Within HSE06+D3(BJ), a substitutional selenium impurity at the sulfur site (SeS) in rhombohedral Zr2PS2 [No. 166] (1 in 14) is found to have a density of states within about 0.4 eV of the Fermi level of 0.276 states/eV per atom.
Ti4Zr2CoRh5 [I4/mmm] was studied in HSE06, where its density of states within about 0.4 eV of the Fermi level equals 0.413 states/eV per atom, its spin polarisation near the Fermi level equals 26.62 % and its largest spin moment on one atom equals 1.804 μB.
A substitutional cadmium impurity at the gold site (CdAu) in rhombohedral Nb2AuC [No. 166] (1 in 7) was studied in MS-PBEl, where its density of states within about 0.4 eV of the Fermi level equals 0.517 states/eV per atom.
Within r2SCAN, a neutral germanium antisite on the gold site (GeAu) (5-fold site) in tetragonal Sr2Au3Sn4Ge [No. 115] (30-atom cell) is found to have a density of states within about 0.4 eV of the Fermi level of 0.322 states/eV per atom.
Within HSE06, the neutral zirconium vacancy (VZr) in monoclinic ScZrCoSi2 [No. 12] (30-atom cell) is found to have a density of states within about 0.4 eV of the Fermi level of 0.355 states/eV per atom.
Within r²SCAN+rVV10, hexagonal TaV3Te8 [No. 187] is found to have a density of states within about 0.4 eV of the Fermi level of 0.433 states/eV per atom, a spin polarisation near the Fermi level of 33.72 % and a largest spin moment on one atom of 1.371 μB.
Within HSE06, a neutral magnesium antisite on the calcium site (MgCa) (17-fold site) in monoclinic Ca3Mg3In8 [No. 12] (28-atom cell) is found to have a density of states within about 0.4 eV of the Fermi level of 0.325 states/eV per atom.
A substitutional carbon impurity at the boron site (CB) in hexagonal TbRh3B2 [No. 191] (1 in 12) was studied in HSE06, where its density of states within about 0.4 eV of the Fermi level equals 0.291 states/eV per atom, its spin polarisation near the Fermi level equals -1.46 %, its net spin moment of the cell equals 35.97 μB and its largest spin moment on one atom equals 6.064 μB.
A substitutional gallium impurity at the gold site (GaAu) (4-fold site) in tetragonal Ba2PdAu3Zn4 [No. 115] (1 in 12) was studied in r²SCAN+SOC, where its density of states within about 0.4 eV of the Fermi level equals 0.443 states/eV per atom.
Within LAK, tetragonal Pd9AuIn2 [No. 123] is found to have a density of states within about 0.4 eV of the Fermi level of 0.730 states/eV per atom.
Within LDA, neutral hydrogen at an interstitial site (H_{i}) in rhombohedral ScInTe2 [No. 160] (28-atom cell) is found to have a density of states within about 0.4 eV of the Fermi level of 0.143 states/eV per atom.
Within PBEsol, a substitutional mercury impurity at the zinc site (HgZn) in monoclinic Ti5ZnGa2 [No. 12] (1 in 4) is found to have a density of states within about 0.4 eV of the Fermi level of 0.968 states/eV per atom.
Neutral nitrogen at an interstitial site (N_{i}) in tetragonal MoCo8 [No. 139] (27-atom cell) was studied in r²SCAN+rVV10, where its density of states within about 0.4 eV of the Fermi level equals 1.027 states/eV per atom, its spin polarisation near the Fermi level equals -31.93 %, its net spin moment of the cell equals 39.31 μB and its largest spin moment on one atom equals 1.840 μB.
Within r2SCAN, S substituting for O in Y5Ge3O [P63/mcm] (1 in 4) is found to have a density of states within about 0.4 eV of the Fermi level of 0.409 states/eV per atom.
A substitutional zinc impurity at the aluminum site (ZnAl) in hexagonal MnAl2Si [No. 194] (1 in 16) was studied in PBEsol, where its density of states within about 0.4 eV of the Fermi level equals 0.491 states/eV per atom.
Within vdW-DF2, CaCuIn2 [Cmcm] is found to have a density of states within about 0.4 eV of the Fermi level of 0.369 states/eV per atom.